Simulation summary

r2SCAN+rVV10 run on LiZr3In4 (space group No. 123) finished: elongation of the equilibrium shape = 1, flatness of the equilibrium shape = 1.33, share of the equilibrium shape on its main form of face = 32 %, mean surface energy of the equilibrium shape = 1.252 J/m², formation energy of a 5 nm particle = -0.216 eV per atom, sphericity of the equilibrium shape = 0.91
r²SCAN run on NdPdPt2B (space group No. 99) finished: elongation of the equilibrium shape = 1, flatness of the equilibrium shape = 1, mean surface energy of the equilibrium shape = 1.43 J/m², formation energy of a 5 nm particle = -0.679 eV per atom, sphericity of the equilibrium shape = 0.92
r²SCAN run on ScZr3Sb2 (space group I4mm) finished: elongation of the equilibrium shape = 1, flatness of the equilibrium shape = 1.157, mean surface energy of the equilibrium shape = 1.27 J/m², formation energy of a 5 nm particle = -0.555 eV per atom, sphericity of the equilibrium shape = 0.92
r²SCAN run on tetragonal Sr2ZnMoO6 finished: elongation of the equilibrium shape = 1.034, flatness of the equilibrium shape = 1, share of the equilibrium shape on its main form of face = 26 %, mean surface energy of the equilibrium shape = 1.02 J/m², formation energy of a 5 nm particle = -2.494 eV per atom, sphericity of the equilibrium shape = 0.96